First-principles data

r²SCAN-L predicts that ZrRhPdAl in I-4m2 has a calculated E_gap of 0.0 eV.

r2SCAN predicts that a neutral Ge vacancy (next to 5 Ge, 2 Mo and 3 Ti) in TiMo2Ge6 in C222 (36-atom cell) has a mean radial displacement of the defect's first coordination shell (positive outward) of -0.063 Å and a maximum displacement of a host atom from its unrelaxed position of 0.233 Å.

PBEsol gives orthorhombic strontium chromate in Imma, no. 74 a reciprocal of the direction-averaged inverse hole effective mass of 2.483 mₑ.

SOGGA11 gives a Zn atom occupying an In lattice site (Zn(In)) in triclinic InGa5Sb6 in P1, no. 1 (1 out of 4) a calculated energy separation between the highest filled and lowest empty states of 0.000 eV.

PBEsol gives hexagonal Ca3IrIn3Ge2 (10-10) in P-62m, no. 189 (d_slab = 19.0 Å) an E_surf of 1.0 J/m^2.

HISS gives the (110) surface of Hf2MoPd in P4/mmm (4.7 Å film) a work function Φ of 4.2 eV.

B3LYP gives monoclinic GaAlSTe2 in Cc, no. 9 a calculated E_gap of 3.1 eV.

HSEsol gives tetragonal V2Ir3Zn in P4/mmm, no. 123 an electronic DOS in a window of about ±0.2 eV centered on the Fermi energy of 0.678 states/eV per atom.